| Crystal | Symmetry | Case | Theory | Remark | Specific surface energy [J/m2] |
|---|---|---|---|---|---|
| Pb2FeRuO6 | I4mm | (001) surface | DFT-r2SCAN | may be polar | 0.99 |
| NaCoPtO4 | Imma | (0 1 1) slab, spin-paired calculation | DFT-r2SCAN | may be polar | 1.72 |
| Sn3TeSe2 | Pnma | (1 0 0) slab | r2SCAN+rVV10 | - | 0.26 |
| Cs2NiO4 | Pnma | (1 1 2) slab, spin-paired calculation | r2SCAN+U | - | 0.37 |
| Ba2HgGe | Fm-3m | (3 3 1) slab | DFT-r2SCAN | - | 0.51 |
| Fe2SnS4 | P-42m | (211) surface | DFT-r2SCAN | - | 0.45 |
| MnBe3 | Pm-3m | (2 2 1) slab | DFT-PBEsol | - | 3.01 |
| Sb6Te13 | P-3m1 | (0001) slab | r2SCAN+rVV10 | - | 0.17 |
| ZnRuS4 | P21/c | (100) surface | DFT-r2SCAN | - | 0.67 |
| CaIn4Pb5 | Cmmm | (0 0 1) slab | DFT-r2SCAN | - | 0.39 |
| MgAlNOF6 | Ima2 | (0 0 1) slab | r2SCAN+rVV10 | may be polar | 0.78 |
| ZnBeS2 | I-42d | (1 1 0) slab | DFT-r2SCAN | - | 0.61 |
| InN | - | (20-21) slab | DFT-r2SCAN | - | 1.76 |
| TaCoSb | F-43m | (110) surface, no spin | DFT-r2SCAN | - | 1.04 |
| DyGa2Sn14 | F-43m | (1 1 0) slab | DFT-r2SCAN | - | 0.60 |
| ZrCd2 | I4/mmm | (001) surface | DFT-PBEsol | - | 0.94 |